PET-OMat-S+D3(BJ) (machine-learned potential) gives a 2D sheet of Bi2Sb2S3Te3 [Cm, monoclinic] (2 layers thick) a cleavage energy Ecl of 0.4 J/m^2.
PBE+D3(BJ) predicts that a 2D sheet of NbWSe4 [C2/m, monoclinic] (2 layers thick) has a cleavage energy Ecl of 0.6 J/m^2.
PBE+D3(BJ) gives a sheet of W2MoS6 [Cm] (1 layer) a cleavage energy Ecl of 0.5 J/m^2.
PBE+D3(BJ) predicts that a 2D sheet of rhombohedral diantimony tritelluride [R-3m, rhombohedral] (2 layers thick) has a cleavage energy Ecl of 0.5 J/m^2.
PET-MAD-S 1.6+D3(BJ) (machine-learned potential) predicts that a 2D sheet of BiSbTe3 [P21/m, monoclinic] (1 layer thick) has a cleavage energy Ecl of 0.3 J/m^2.
PBE+D3(BJ) predicts that a 2D sheet of BVCGe [R3m, rhombohedral] (2 layers thick) has a cleavage energy Ecl of 0.7 J/m^2.
PBE+D3(BJ) gives a 2D sheet of BiSbSeTe2 [R3m, rhombohedral] (3 layers thick) a cleavage energy Ecl of 0.5 J/m^2.
PBE+D3(BJ) predicts that a sheet of rhombohedral SbI3 [R-3] (1 layer) has a cleavage energy Ecl of 0.2 J/m^2.
rVV10 gives a 2D sheet of BiSb5Se3Te6 [Cm, monoclinic] (1 layer thick) a cleavage energy Ecl of 0.4 J/m^2.
PET-OMat-S+D3(BJ) (machine-learned potential) gives a 2D sheet of Ga2TeSe [P3m1, trigonal] (4 layers thick) a cleavage energy Ecl of 0.3 J/m^2.
PBE+D3(BJ) gives a 2D sheet of niobium(IV) selenide [P63/mmc, hexagonal] (1 layer thick) a cleavage energy Ecl of 0.6 J/m^2.
PBE+D3(BJ) predicts that a 2D sheet of SnSTe [P3m1, trigonal] (2 layers thick) has a cleavage energy Ecl of 0.4 J/m^2.